Calculated properties

(010)-oriented Ca3CrN3 surface (space group No. 63), top layer Ca, then Ca2N3, from the bulk band edges | r2SCAN (remark: The ionisation energy lies outside the usual range, so it may be wrong) | electron affinity 1.15 eV
(01-1)-oriented Ca2Co3O8 surface (space group No. 2), top layer O, then O and CaCo | r2SCAN+U | moment within spheres of topmost atoms (Co) 0.88 μB